First-principles data

Calculations on a dilute Ir solute in platinum monoboride (R-3m) with r2SCAN meta-GGA yield a heat of solution of Ir on Pt's site of -0.08 eV, a heat of solution of Ir on Pt's site at saturation of 0.46 eV, a change of volume by one atom of Ir on Pt's site of -0.7 Å³ and a binding energy of Ir on Pt's site with a vacancy of -0.11 eV.